Simulation summary

Crystal, Symmetry, Case, Theory, Remark, Result
Cu1 Pt2 W1, "Pmmm, No. 47", -, hybrid DFT (HSE06), -, softest optical mode frequency at q = 0 (negative if unstable) 99.45 1/cm
Na2HgSnS4, I-4, -, DFT-PBEsol, -, bulk modulus B_0 29 GPa
MgTlO6I, P312, at 8 GPa, DFT (r2SCAN), -, softest optical mode frequency at q = 0 (negative if unstable) 88.71 1/cm
Cd3HgSe4, P-43m, -, B1WC, doubtful: it includes the strain energy of another functional's geometry, formation energy referenced to the F-43m phases of CdSe and HgSe 6.353 meV per atom
awaruite (Ni3Fe), -, -, MACE-MPA-0 (machine-learned potential), -, formation energy from the elements -0.09 eV/atom
Mg1 Mo1 O4, "C2/c, No. 15", -, DFT-PBEsol, doubtful, conduction-band effective mass 4.61 mₑ
Ba2 Ge1 Sn1 Zn2, "P-6m2, No. 187", -, DFT-PBEsol, doubtful, ρ(300 K) 64.4 μΩ·cm
As1 Sb1 Ti2 Zr2, "I4mm, No. 107", -, WC, -, volume 18.8 Å³ per atom